Simulation summary

Calculations on Al4TaHf [#216] (on the lattice of HfZrAl4) with PBEsol yield a mean density of states in a window of roughly ±0.2 eV centred on EF of 0.493 states/eV per atom, an orientationally averaged unscreened plasma frequency of 4.053 eV and a direction-averaged ρλ of 16.50 10⁻¹⁶ Ω m².
Calculations on rock-salt CdO (-0.8% biaxial strain in the (001) plane) with WC yield a mean density of states in a window of roughly ±0.2 eV centred on EF of 0.203 states/eV per atom and a mean Fermi velocity ⟨vF⟩ of 2.256 10⁵ m/s.
With r2SCAN, we obtain for ZnCrNb2 [#123] (on the lattice of Nb2MoZn) a mean density of states in a window of roughly ±0.2 eV centred on EF of 0.565 states/eV per atom and a mean Fermi velocity ⟨vF⟩ of 2.964 10⁵ m/s.
With PBEsol, we obtain for Co2Si [#189] a mean density of states in a window of roughly ±0.2 eV centred on EF of 0.897 states/eV per atom, a spin polarization near the Fermi level of -47.73 % and a largest atomic spin magnetic moment of 1.075 μB.
With r2SCAN, we obtain for CaLa2GeN [P4/mmm] a mean density of states in a window of roughly ±0.2 eV centred on EF of 0.432 states/eV per atom.
With r2SCAN, we obtain for NiPt2Ru3 [#123] (+0.75% biaxial strain in the (100) plane) a mean density of states in a window of roughly ±0.2 eV centred on EF of 1.216 states/eV per atom, an energy difference ΔE with respect to the unstrained lattice of 2.416 meV per atom and a direction-averaged in-plane stress σip (positive for tension) of 3.703 GPa.
Calculations on ZrNbCO [P4/mmm] with SCAN+rVV10 yield a mean density of states in a window of roughly ±0.2 eV centred on EF of 0.371 states/eV per atom and a mean Fermi velocity ⟨vF⟩ of 7.768 10⁵ m/s.
Calculations on GaAgTi [#129] with AM05 yield a mean density of states in a window of roughly ±0.2 eV centred on EF of 0.686 states/eV per atom.